Computed values

According to r2SCAN, Sr2AgO3 (space group Immm, No. 71) has a density of 5.85 g/cm³, an energy above competing phases of -10 meV/atom, a cohesive energy of 4.61 eV/atom and a states at Fermi level of 0.10 per eV per atom.

According to r²SCAN+U+rVV10, MoSbCl8 (space group P2) has a density of 3.25 g/cm³ and an energy above competing phases of 66 meV/atom.

At the r2SCAN level, RuSiP3 (space group P-1, No. 2) shows a density of 4.61 g/cm³, an energy above competing phases of 86 meV/atom and a cohesive energy of 4.67 eV/atom.

At the r²SCAN+rVV10 level, VTa4C5 (space group I4/m, No. 87) shows a density of 12.88 g/cm³, an energy above competing phases of 22 meV/atom, a cohesive energy of 8.36 eV/atom and a states at Fermi level of 0.34 per eV per atom.